Relaxed structures from a DFT study of interstitial He at the 30° Shockley partial in Ge (Fd-3m)

They can include metastable forms and reference structures, such as a clean host or a free molecule. Learned potentials proposed many of the starting structures, and made any amorphous part.

The defect in the dipole's cell (Ge576He, charge +2), relaxed in r2SCAN:
577
Lattice="21.4749 -19.7064 0.976 20.3655 19.7064 -0.8394 0 0 16.0607" pbc="T T T"
Ge 12.511 9.422 -0.338
Ge 28.769 10.254 -0.282
Ge 17.219 6.145 -0.165
Ge 26.492 6.962 -0.193
Ge 19.521 9.418 -0.152
Ge 26.469 9.414 -0.202
Ge 14.85 10.233 -0.216
Ge 21.84 10.233 -0.15
Ge 14.877 12.704 -0.189
Ge 21.939 2.861 -0.056
Ge 17.275 3.685 -0.095
Ge 24.243 3.685 -0.084
Ge 24.185 6.141 -0.14
Ge 19.541 6.957 -0.138
Ge 21.849 12.694 -0.118
Ge 17.215 13.515 -0.126
Ge 24.163 13.514 -0.148
Ge 24.203 15.973 -0.077
Ge 17.279 15.978 -0.041
Ge 19.616 16.808 -0.024
Ge 19.744 -0.415 0.086
Ge 15.195 0.405 0.073
Ge 22.044 0.403 0.061
Ge 12.929 -0.427 0.153
Ge 12.967 -2.899 0.287
Ge 26.89 -2.864 0.267
Ge 29.328 -6.947 0.426
Ge 10.745 -6.3 0.46
Ge 31.664 -6.093 0.527
Ge 10.736 -3.893 0.458
Ge 31.666 -3.598 0.463
Ge 8.406 -7.02 0.581
Ge 6.138 -2.892 0.698
Ge 34.046 -2.839 0.901
Ge 6.203 -0.406 0.873
Ge 3.945 0.432 0.977
Ge 41.291 -0.425 1.115
Ge 39.004 0.417 1.181
Ge 4.232 2.889 1.208
Ge 6.6 3.691 1.281
Ge 34.308 -0.391 1.411
Ge 6.648 6.158 1.371
Ge 34.565 3.766 1.506
Ge 34.586 6.206 1.549
Ge 8.996 6.942 1.581
Ge 11.345 10.269 1.641
Ge 32.262 2.99 1.725
Ge 13.708 6.138 1.746
Ge 29.958 7.01 1.672
Ge 29.941 9.45 1.694
Ge 9.596 -0.65 1.791
Ge 11.431 2.813 1.752
Ge 13.751 3.671 1.831
Ge 27.665 6.155 1.802
Ge 16.036 6.957 1.826
Ge 16.025 9.422 1.806
Ge 25.31 10.227 1.814
Ge 25.309 12.68 1.841
Ge 18.454 2.863 1.936
Ge 25.417 2.867 1.923
Ge 20.767 3.679 1.94
Ge 27.712 3.698 1.856
Ge 20.708 6.138 1.88
Ge 23.022 6.954 1.868
Ge 22.998 9.411 1.854
Ge 18.353 10.235 1.852
Ge 18.371 12.699 1.886
Ge 20.696 13.517 1.898
Ge 30.108 -0.39 2.009
Ge 25.554 0.409 2.014
Ge 20.751 15.978 1.979
Ge 23.072 16.808 1.953
Ge 16.282 -0.419 2.133
Ge 23.252 -0.416 2.057
Ge 11.745 0.386 2.134
Ge 18.584 0.407 2.091
Ge 18.764 -16.816 2.205
Ge 21.085 -15.987 2.178
Ge 21.068 -3.688 2.21
Ge 16.419 -2.876 2.227
Ge 23.382 -2.872 2.214
Ge 21.14 -13.526 2.258
Ge 16.527 -12.688 2.315
Ge 23.466 -12.708 2.269
Ge 16.526 -10.236 2.34
Ge 23.483 -10.244 2.302
Ge 18.838 -9.42 2.299
Ge 25.812 -9.431 2.347
Ge 18.814 -6.963 2.284
Ge 25.801 -6.966 2.325
Ge 14.171 -6.165 2.35
Ge 21.128 -6.147 2.272
Ge 14.125 -3.709 2.293
Ge 28.087 -3.679 2.318
Ge 28.129 -6.146 2.406
Ge 9.578 -3.006 2.432
Ge 30.408 -2.819 2.396
Ge 32.263 0.637 2.389
Ge 30.492 -10.278 2.511
Ge 11.895 -9.46 2.46
Ge 11.879 -7.02 2.48
Ge 32.842 -6.951 2.572
Ge 7.251 -6.215 2.607
Ge 7.273 -3.776 2.652
Ge 35.191 -6.171 2.787
Ge 7.576 0.38 2.8
Ge 35.243 -3.705 2.884
Ge 37.609 -2.899 2.952
Ge 2.83 -0.424 2.977
Ge 0.544 0.417 3.043
Ge 37.908 -0.443 3.191
Ge 35.66 0.405 3.322
Ge 7.799 2.827 3.272
Ge 35.702 2.891 3.465
Ge 10.173 6.083 3.624
Ge 33.43 7.011 3.575
Ge 10.17 3.587 3.686
Ge 31.101 3.884 3.695
Ge 31.092 6.291 3.693
Ge 12.508 6.939 3.725
Ge 12.512 9.423 3.679
Ge 28.786 10.238 3.732
Ge 26.503 6.967 3.818
Ge 26.475 9.42 3.811
Ge 14.849 10.237 3.803
Ge 14.871 12.709 3.835
Ge 14.944 2.855 3.883
Ge 28.87 2.891 3.862
Ge 17.267 3.678 3.922
Ge 24.252 3.682 3.928
Ge 17.212 6.14 3.852
Ge 24.196 6.141 3.872
Ge 19.535 6.955 3.878
Ge 19.52 9.417 3.862
Ge 21.839 10.234 3.864
Ge 21.855 12.696 3.895
Ge 17.21 13.515 3.897
Ge 24.173 13.515 3.864
Ge 24.224 15.976 3.933
Ge 28.911 0.419 3.986
Ge 21.947 2.863 3.957
Ge 17.268 15.978 3.989
Ge 19.604 16.807 4.001
Ge 19.792 -0.413 4.087
Ge 26.644 -0.414 4.073
Ge 15.07 0.402 4.121
Ge 22.092 0.406 4.062
Ge 22.22 -16.816 4.181
Ge 17.637 -15.978 4.236
Ge 24.558 -15.986 4.198
Ge 17.592 -3.694 4.234
Ge 24.561 -3.694 4.245
Ge 19.896 -2.871 4.206
Ge 12.762 -0.453 4.231
Ge 17.675 -13.52 4.305
Ge 24.621 -13.523 4.282
Ge 19.989 -12.701 4.274
Ge 26.96 -12.713 4.344
Ge 19.997 -10.24 4.305
Ge 22.316 -9.426 4.306
Ge 15.344 -6.97 4.345
Ge 22.296 -6.965 4.29
Ge 17.651 -6.15 4.293
Ge 24.617 -6.154 4.316
Ge 12.968 -2.901 4.309
Ge 26.878 -2.863 4.284
Ge 13.067 -10.263 4.437
Ge 26.987 -10.242 4.369
Ge 15.367 -9.422 4.356
Ge 29.335 -6.947 4.44
Ge 29.326 -9.431 4.49
Ge 10.697 -6.171 4.484
Ge 31.673 -6.095 4.539
Ge 10.679 -3.708 4.489
Ge 31.687 -3.602 4.473
Ge 8.403 -7.019 4.598
Ge 6.182 -2.922 4.703
Ge 6.4 -0.455 4.82
Ge 34.075 -2.858 4.885
Ge 4.097 0.41 4.941
Ge 32.312 0.641 4.944
Ge 41.234 -0.428 5.18
Ge 4.255 2.879 5.212
Ge 34.447 -0.426 5.282
Ge 38.949 0.414 5.261
Ge 6.615 3.682 5.277
Ge 6.657 6.152 5.375
Ge 34.586 3.779 5.489
Ge 32.29 2.994 5.607
Ge 34.593 6.215 5.559
Ge 9.001 6.941 5.591
Ge 29.952 7.018 5.739
Ge 29.94 9.456 5.737
Ge 11.344 10.27 5.657
Ge 11.399 2.795 5.783
Ge 13.696 6.125 5.765
Ge 27.658 6.16 5.824
Ge 16.029 6.948 5.843
Ge 16.023 9.415 5.82
Ge 25.308 10.225 5.829
Ge 30.261 -0.369 5.919
Ge 18.458 2.865 5.948
Ge 25.411 2.869 5.946
Ge 13.733 3.653 5.851
Ge 27.704 3.704 5.866
Ge 20.71 6.139 5.891
Ge 23.023 6.954 5.878
Ge 22.997 9.411 5.867
Ge 18.353 10.229 5.867
Ge 18.376 12.692 5.899
Ge 25.304 12.676 5.861
Ge 20.701 13.514 5.91
Ge 20.77 3.681 5.951
Ge 20.761 15.976 5.988
Ge 23.084 16.809 5.96
Ge 16.32 -0.42 6.098
Ge 23.224 -0.417 6.104
Ge 18.61 0.408 6.071
Ge 25.515 0.411 6.076
Ge 18.756 -16.817 6.23
Ge 21.078 -15.984 6.201
Ge 21.065 -3.689 6.228
Ge 16.424 -2.877 6.233
Ge 23.377 -2.873 6.231
Ge 21.137 -13.523 6.277
Ge 16.533 -12.682 6.325
Ge 23.462 -12.702 6.288
Ge 23.484 -10.238 6.318
Ge 18.84 -9.418 6.317
Ge 18.812 -6.962 6.304
Ge 25.808 -6.958 6.339
Ge 21.126 -6.148 6.291
Ge 14.131 -3.712 6.313
Ge 28.103 -3.662 6.328
Ge 11.572 0.36 6.255
Ge 16.528 -10.232 6.355
Ge 11.895 -9.463 6.447
Ge 25.815 -9.425 6.365
Ge 11.883 -7.025 6.444
Ge 14.177 -6.167 6.357
Ge 28.14 -6.134 6.416
Ge 30.437 -2.803 6.397
Ge 30.493 -10.279 6.526
Ge 32.836 -6.95 6.592
Ge 7.244 -6.221 6.628
Ge 9.546 -2.996 6.58
Ge 7.251 -3.783 6.702
Ge 35.18 -6.162 6.811
Ge 35.222 -3.691 6.913
Ge 2.902 -0.423 6.936
Ge 7.389 0.418 6.923
Ge 37.582 -2.888 6.977
Ge 0.615 0.418 7.017
Ge 37.743 -0.419 7.249
Ge 9.527 -0.644 7.253
Ge 7.763 2.849 7.306
Ge 35.441 0.446 7.378
Ge 35.655 2.914 7.486
Ge 10.164 6.087 7.644
Ge 33.432 7.013 7.588
Ge 10.151 3.593 7.708
Ge 31.155 3.706 7.693
Ge 31.136 6.168 7.7
Ge 12.502 6.938 7.742
Ge 12.511 9.422 7.693
Ge 28.769 10.255 7.748
Ge 26.49 6.964 7.835
Ge 26.468 9.416 7.827
Ge 14.85 10.233 7.815
Ge 14.877 12.704 7.843
Ge 29.069 0.445 7.938
Ge 14.959 2.854 7.895
Ge 28.867 2.894 7.869
Ge 17.275 3.685 7.935
Ge 24.241 3.686 7.945
Ge 17.219 6.145 7.866
Ge 24.184 6.142 7.889
Ge 19.541 6.956 7.893
Ge 19.521 9.417 7.879
Ge 21.841 10.232 7.88
Ge 21.849 12.694 7.913
Ge 17.215 13.514 7.905
Ge 24.164 13.514 7.882
Ge 21.938 2.862 7.973
Ge 17.278 15.977 7.991
Ge 24.204 15.973 7.955
Ge 19.616 16.808 8.007
Ge 19.741 -0.415 8.114
Ge 26.761 -0.41 8.055
Ge 15.196 0.405 8.103
Ge 22.04 0.404 8.088
Ge 22.236 -16.816 8.189
Ge 24.572 -15.988 8.202
Ge 19.888 -2.872 8.222
Ge 12.93 -0.427 8.184
Ge 17.613 -15.984 8.255
Ge 17.663 -13.523 8.322
Ge 24.628 -13.525 8.29
Ge 19.981 -12.704 8.291
Ge 19.997 -10.242 8.32
Ge 22.317 -9.425 8.322
Ge 22.301 -6.963 8.304
Ge 17.64 -6.149 8.31
Ge 24.624 -6.149 8.33
Ge 17.583 -3.691 8.251
Ge 24.567 -3.687 8.258
Ge 12.967 -2.899 8.317
Ge 26.89 -2.863 8.296
Ge 26.967 -12.721 8.353
Ge 26.989 -10.248 8.382
Ge 15.361 -9.428 8.373
Ge 15.333 -6.975 8.364
Ge 13.05 -10.245 8.453
Ge 29.325 -9.432 8.504
Ge 29.329 -6.948 8.456
Ge 10.745 -6.3 8.491
Ge 10.736 -3.893 8.488
Ge 31.666 -3.595 8.495
Ge 8.406 -7.019 8.611
Ge 31.663 -6.092 8.558
Ge 6.139 -2.892 8.729
Ge 34.037 -2.836 8.917
Ge 6.205 -0.407 8.905
Ge 3.947 0.431 9.009
Ge 41.292 -0.426 9.147
Ge 39.005 0.416 9.215
Ge 4.233 2.889 9.239
Ge 6.6 3.691 9.312
Ge 34.262 -0.389 9.393
Ge 6.648 6.158 9.402
Ge 34.563 3.769 9.535
Ge 34.584 6.208 9.578
Ge 8.996 6.942 9.611
Ge 32.255 3.005 9.748
Ge 29.955 7.014 9.704
Ge 29.94 9.453 9.725
Ge 11.345 10.268 9.671
Ge 9.597 -0.651 9.822
Ge 11.431 2.812 9.783
Ge 13.708 6.137 9.776
Ge 27.662 6.16 9.831
Ge 16.025 9.423 9.837
Ge 25.31 10.227 9.845
Ge 13.751 3.671 9.862
Ge 27.706 3.705 9.883
Ge 20.708 6.138 9.91
Ge 16.036 6.957 9.857
Ge 23.022 6.954 9.898
Ge 22.998 9.411 9.885
Ge 18.353 10.235 9.882
Ge 18.371 12.699 9.917
Ge 25.31 12.679 9.872
Ge 20.696 13.517 9.929
Ge 30.089 -0.394 10.03
Ge 25.541 0.41 10.038
Ge 18.454 2.863 9.967
Ge 25.413 2.868 9.952
Ge 20.767 3.679 9.97
Ge 20.751 15.978 10.01
Ge 23.072 16.808 9.984
Ge 23.243 -0.416 10.084
Ge 18.584 0.407 10.121
Ge 18.764 -16.817 10.235
Ge 21.085 -15.987 10.208
Ge 21.066 -3.689 10.24
Ge 23.379 -2.872 10.242
Ge 16.282 -0.418 10.164
Ge 11.745 0.386 10.164
Ge 21.14 -13.526 10.288
Ge 16.526 -12.688 10.345
Ge 23.465 -12.708 10.3
Ge 23.483 -10.245 10.333
Ge 18.838 -9.42 10.33
Ge 18.814 -6.963 10.314
Ge 21.127 -6.148 10.302
Ge 14.125 -3.709 10.323
Ge 28.084 -3.68 10.347
Ge 16.42 -2.876 10.257
Ge 16.526 -10.236 10.37
Ge 25.812 -9.432 10.378
Ge 25.8 -6.967 10.356
Ge 14.171 -6.164 10.38
Ge 28.128 -6.146 10.436
Ge 30.403 -2.82 10.426
Ge 32.236 0.648 10.378
Ge 30.492 -10.278 10.541
Ge 11.895 -9.459 10.49
Ge 11.879 -7.02 10.511
Ge 9.579 -3.007 10.462
Ge 32.84 -6.952 10.601
Ge 7.252 -6.216 10.639
Ge 7.274 -3.776 10.683
Ge 35.188 -6.167 10.815
Ge 7.577 0.38 10.831
Ge 35.234 -3.7 10.909
Ge 37.602 -2.898 10.981
Ge 2.83 -0.425 11.008
Ge 0.544 0.417 11.075
Ge 37.887 -0.441 11.214
Ge 35.628 0.398 11.323
Ge 7.799 2.827 11.302
Ge 35.696 2.883 11.491
Ge 33.429 7.01 11.605
Ge 10.17 3.587 11.716
Ge 31.097 3.885 11.724
Ge 10.173 6.083 11.655
Ge 31.09 6.292 11.723
Ge 12.512 9.423 11.709
Ge 12.508 6.938 11.756
Ge 26.503 6.967 11.85
Ge 26.475 9.42 11.843
Ge 14.848 10.239 11.832
Ge 28.786 10.238 11.764
Ge 14.945 2.855 11.913
Ge 28.863 2.898 11.887
Ge 17.213 6.14 11.882
Ge 24.196 6.141 11.903
Ge 19.536 6.954 11.909
Ge 19.52 9.416 11.892
Ge 21.84 10.234 11.895
Ge 14.869 12.712 11.863
Ge 21.855 12.696 11.925
Ge 17.208 13.516 11.927
Ge 24.173 13.515 11.895
Ge 28.878 0.428 11.99
Ge 21.947 2.863 11.988
Ge 17.268 3.678 11.953
Ge 24.251 3.682 11.96
Ge 17.265 15.979 12.017
Ge 24.224 15.976 11.964
Ge 19.601 16.807 12.03
Ge 19.791 -0.413 12.118
Ge 26.622 -0.416 12.096
Ge 22.091 0.406 12.094
Ge 22.22 -16.817 12.212
Ge 24.558 -15.986 12.228
Ge 19.896 -2.871 12.237
Ge 15.071 0.402 12.152
Ge 17.632 -15.982 12.264
Ge 17.672 -13.523 12.335
Ge 24.621 -13.524 12.312
Ge 19.986 -12.703 12.304
Ge 19.995 -10.242 12.335
Ge 22.315 -9.427 12.336
Ge 22.294 -6.967 12.32
Ge 17.651 -6.151 12.323
Ge 24.615 -6.155 12.346
Ge 17.592 -3.694 12.265
Ge 24.557 -3.695 12.274
Ge 12.968 -2.901 12.34
Ge 26.871 -2.864 12.312
Ge 12.762 -0.453 12.262
Ge 26.959 -12.713 12.374
Ge 26.986 -10.243 12.399
Ge 15.367 -9.423 12.386
Ge 15.344 -6.971 12.376
Ge 13.067 -10.264 12.467
Ge 29.325 -9.432 12.52
Ge 29.333 -6.949 12.47
Ge 10.698 -6.172 12.515
Ge 10.679 -3.708 12.52
Ge 31.682 -3.604 12.502
Ge 8.403 -7.02 12.63
Ge 31.672 -6.098 12.568
Ge 6.182 -2.923 12.734
Ge 34.069 -2.856 12.915
Ge 6.4 -0.456 12.851
Ge 32.287 0.631 12.931
Ge 4.097 0.41 12.972
Ge 41.224 -0.427 13.206
Ge 4.255 2.879 13.242
Ge 34.429 -0.421 13.299
Ge 38.936 0.414 13.285
Ge 6.615 3.682 13.307
Ge 6.657 6.152 13.406
Ge 34.581 3.77 13.517
Ge 32.285 2.979 13.63
Ge 34.59 6.208 13.588
Ge 9.001 6.941 13.621
Ge 11.344 10.27 13.687
Ge 11.399 2.795 13.813
Ge 13.696 6.125 13.796
Ge 29.954 7.014 13.772
Ge 16.022 9.416 13.85
Ge 29.941 9.453 13.769
Ge 30.217 -0.371 13.901
Ge 13.733 3.653 13.882
Ge 27.704 3.703 13.898
Ge 20.711 6.139 13.922
Ge 27.659 6.159 13.856
Ge 16.029 6.949 13.873
Ge 23.024 6.953 13.909
Ge 22.997 9.41 13.898
Ge 18.352 10.229 13.896
Ge 25.308 10.224 13.861
Ge 18.375 12.693 13.928
Ge 25.304 12.675 13.892
Ge 20.7 13.515 13.94
Ge 18.459 2.864 13.979
Ge 25.411 2.868 13.977
Ge 20.771 3.68 13.983
Ge 20.759 15.976 14.017
Ge 23.083 16.809 13.989
Ge 16.321 -0.42 14.13
Ge 23.224 -0.417 14.137
Ge 18.612 0.408 14.103
Ge 25.516 0.411 14.11
Ge 21.076 -15.985 14.231
Ge 18.752 -16.817 14.259
Ge 21.135 -13.524 14.307
Ge 23.46 -12.703 14.318
Ge 23.483 -10.239 14.349
Ge 18.838 -9.42 14.347
Ge 18.812 -6.963 14.335
Ge 21.125 -6.149 14.321
Ge 14.131 -3.712 14.344
Ge 21.065 -3.69 14.259
Ge 16.424 -2.877 14.264
Ge 23.376 -2.874 14.263
Ge 11.572 0.36 14.286
Ge 16.53 -12.686 14.354
Ge 16.527 -10.234 14.385
Ge 25.813 -9.427 14.395
Ge 25.805 -6.96 14.37
Ge 14.177 -6.168 14.388
Ge 28.137 -6.137 14.446
Ge 28.093 -3.667 14.355
Ge 30.42 -2.807 14.417
Ge 11.896 -9.464 14.478
Ge 11.883 -7.025 14.474
Ge 30.493 -10.28 14.556
Ge 32.836 -6.95 14.622
Ge 9.546 -2.996 14.61
Ge 7.244 -6.221 14.66
Ge 7.251 -3.783 14.732
Ge 35.179 -6.16 14.841
Ge 35.221 -3.688 14.946
Ge 37.581 -2.887 15.006
Ge 2.899 -0.423 14.965
Ge 0.611 0.418 15.044
Ge 7.389 0.418 14.953
Ge 9.527 -0.644 15.283
Ge 37.735 -0.417 15.276
Ge 7.763 2.85 15.336
Ge 35.43 0.443 15.412
Ge 35.653 2.91 15.516
Ge 33.433 7.009 15.619
He 32.298 -0.68 15.656
Ge 10.151 3.594 15.738
Ge 31.16 3.692 15.725
Ge 10.164 6.087 15.674
Ge 31.14 6.157 15.731
Ge 12.502 6.939 15.772
Ge 14.959 2.855 15.925
Ge 28.869 2.888 15.9
Ge 29.079 0.44 15.964
Ge 26.769 -0.41 16.088
Ge 22.235 -16.816 16.218
Ge 24.571 -15.988 16.232
Ge 17.61 -15.985 16.285
Ge 24.628 -13.525 16.32
Ge 19.98 -12.705 16.321
Ge 22.3 -6.964 16.335
Ge 17.64 -6.15 16.34
Ge 17.584 -3.691 16.282
Ge 24.567 -3.688 16.289
Ge 19.888 -2.872 16.254
Ge 17.662 -13.524 16.352
Ge 26.967 -12.721 16.384
Ge 19.996 -10.243 16.351
Ge 26.988 -10.248 16.412
Ge 15.361 -9.43 16.403
Ge 22.316 -9.426 16.353
Ge 15.333 -6.976 16.394
Ge 24.623 -6.15 16.361
Ge 13.05 -10.248 16.483
Ge 29.325 -9.432 16.534
